Computed values

[HSE06] near-interfacial V_O in an amorphous ZrO₂/SiO₂ bilayer, both layers amorphous, within a-ZrO₂, 2.7 Å beyond interface 1, first shell of 3 Zr (remark: one site in one model; this method missed its lab check): isotropic Zr-91 hyperfine coupling of the atom with the most spin (charge state +1) = 72.5 MHz
[HSE06] single oxygen vacancy near the interface between (100)-oriented orthorhombic Hf₀.₅Zr₀.₅O₂ and the amorphous SiO₂ beneath it, 1.8 Å into orthorhombic Hf₀.₅Zr₀.₅O₂ from interface 1, site bonded to 2 Hf + 1 Zr (remark: one site in one model; this method missed its lab check): isotropic Zr-91 hyperfine coupling of the atom with the most spin (charge state -1) = 48.6 MHz
[HSE06] near-interfacial V_O in an amorphous ZrO₂/Al₂O₃ bilayer, both layers amorphous, site with 1 Al and 2 Zr neighbors in amorphous Al₂O₃, 0.3 Å away from interface 2 (remark: one site in one model; this method missed its lab check): isotropic Zr-91 hyperfine coupling of the atom with the most spin (charge state +1) = -64.6 MHz